- IrPdCuGa intermetallic in F-43m, No. 216: HSEsol+SOC bulk modulus 225 GPa
- Rb2TiBrCl5 in I4mm, No. 107: PBEsol bulk modulus 13 GPa
- Na2LiSb in P63/mmc: PBEsol bulk modulus 24 GPa
- V4Ga2CN in P-3m1, No. 164: PET-MAD-S 1.6 (machine-learned potential) bulk modulus 162 GPa
- ZnHg3Se4 in Cm: PET-OMat-S+D3(BJ) (machine-learned potential) bulk modulus 48 GPa
- cesium lead iridium hydride (CsPbIrH6) in P3m1, No. 156: LDA bulk modulus 25 GPa
- CuAgHgSnSe2Te2 in C2: PET-OMat-S (machine-learned potential) bulk modulus 43 GPa
- Ti4W intermetallic in I4/m, No. 87: PBEsol bulk modulus 131 GPa
- ScPt2In intermetallic in P4/mmm, No. 123: PBEsol bulk modulus 160 GPa
- Sn7S5SeTe in R3m, No. 160: PBEsol bulk modulus 58 GPa
- Ga4Se3S in P6_3mc, No. 186: rVV10 bulk modulus 32 GPa
- Sc4CS3 in Cmmm, No. 65: HSE06 bulk modulus 116 GPa